Calculated properties

HISS predicts that a freestanding sheet of InSbSe (Pm, No. 6) (N = 4 layers) (remark: doubtful) has an IP of 4.34 eV.
DFT-r2SCAN gives Ag$_2$HgI$_4$(1 0 1) surface (I$\bar{4}$2m, No. 121) (22.6 Å thick) an IP of 6.14 eV.
r2SCAN+rVV10 gives the (101) surface of Rb2TeBr4I2 (I4/m) (19.1 Å film) an IP of 6.02 eV.
DFT (LDA) gives a freestanding sheet of Ga$_2$Te$_5$ (Cmc2$_1$, No. 36) (1-layer slab) an IP of 4.93 eV.
DFT-HSE06 predicts that HgZn$_3$S$_4$(11$\bar{2}$0) surface (P3m1, No. 156) (7.7 Å thick) has an IP of 6.66 eV.
rMS-RPBEl gives a freestanding sheet of ScSiSe$_3$ (R$\bar{3}$, No. 148) (N = 2 layers) an IP of 6.18 eV.
HSE06+D3 predicts that a freestanding sheet of Hf$_2$SnS$_4$Se$_2$ (Cm, No. 8) (1-layer slab) (remark: doubtful) has an IP of 6.69 eV.
DFT-HSE06 gives InAl$_3$PAs$_3$(11$\bar{2}$0) surface (R3m, No. 160) (6.1 Å thick) an IP of 5.81 eV.
optB88-vdW gives Mg$_2$Cd$_3$S$_4$Te(11$\bar{2}$0) surface (R3m, No. 160) (6.3 Å thick) an IP of 5.62 eV.
DFT-HSE06 gives Ba$_2$Pt$_3$(1 1 0) surface (Cmce, No. 64) (4.9 Å thick) an IP of 3.20 eV.
N12 gives Pb$_4$S$_3$Se(0 1 0) surface (P2$_1$/m, No. 11) (10.5 Å thick) an IP of 4.35 eV.
DFT-HSE06 gives Ga$_3$Al$_2$P$_2$Sb$_3$(11$\bar{2}$0) surface (R3m, No. 160) (4.1 Å thick) an IP of 5.68 eV.
DFT-HSE06 gives alpha-HGaO$_2$(0 1 0) surface (Pnma, No. 62) (5.9 Å thick) an IP of 8.46 eV.
DFT-PBEsol gives the (001) surface of CsAgCl2 (Cmcm) (5.5 Å film) an IP of 5.44 eV.
DFT-PBEsol predicts that Mg$_2$BiN(11$\bar{2}$0) surface (R$\bar{3}$m, No. 166) (6.6 Å thick) has an IP of 3.83 eV.
r2SCAN+D4 gives Cs$_2$Cd$_2$OSe$_2$(0 1 0) surface (C2/m, No. 12) (6.5 Å thick) an IP of 4.51 eV.